tetragonal PtMg₂SrGe (I4mm); PET-MAD-S 1.6 (machine-learned potential); shear modulus (Hill average): 28.36 GPa; Young's modulus (Hill average): 73.46 GPa; elastic constant C11: 96.36 GPa; elastic constant C12: 29.90 GPa; elastic constant C13: 47.93 GPa; elastic constant C33: 96.39 GPa
rhombohedral WMo₄Al₂ (R3m); EAM (force field); shear modulus (Hill average): 76.82 GPa; Young's modulus (Hill average): 202.1 GPa; highest zone-centre vibration of the computed cell: 279.9 cm⁻¹; energy of mixing from Al2W5 and Al2Mo5 in the R-3m structure: -16.81 meV/atom; Poisson's ratio (Hill average): 0.315; longitudinal speed of sound in a polycrystal: 5.599 km/s